Simulation summary

a single F atom on free-standing single-layer 1H-MoS2 with a monovacancy in the upper S plane was studied in HSE06-D3(BJ) on r2SCAN+rVV10 geometries (remark: r2SCAN+rVV10 missed the one such barrier measured; bonds of the sheet break open; the atom probably desorbs more easily than it passes; partly strain, at r2SCAN+rVV10's lattice constant), where its top-to-bottom penetration barrier from the landing site equals 6.01 eV and its barrier for passage through the layer for an atom arriving from below, measured from where it lands equals 3.72 eV.
Within RPBE on r2SCAN+rVV10 geometries, 1T-HfSe2 monolayer, free-standing, with one top-side Se point vacancy and one Re atom (remark: not checked against measurements) is found to have an activation energy for passing through the sheet from above, starting from the landing site of 1.12 eV and a through-sheet diffusion barrier from below, starting at the landing site of 1.35 eV.